First-principles data

crystal & space group & functional & remark & enthalpy of formation [eV per atom] \\
\hline
PbGe5C2 & P3m1 & MACE-MPA-0 (machine-learned potential) & doubtful: it includes the strain energy of another functional's geometry & 1.05 \\
Co4SiGe3 & R3 & GGA-PBEsol & - & -0.39 \\
SnVS4 & P-3m1 & GGA-PBE & doubtful: it includes the strain energy of another functional's geometry & -0.43 \\
Mn7OsRu8Sn8 & I4/mmm & GGA-PBE & - & 0.12 \\